| formula | theory | distance from the Nb centre to the nearest C ligand atom [Å] | maximum Nb-C bond length (center to ligand) [Å] | intrinsic atomic orbital (IAO) charge on the central Nb [e] | Bader charge on the central Nb [e] |
|---|---|---|---|---|---|
| gaseous NbCp(CO)4 | PBE0-D3(BJ) | 2.069 | 2.446 | 0.48 | 1.64 |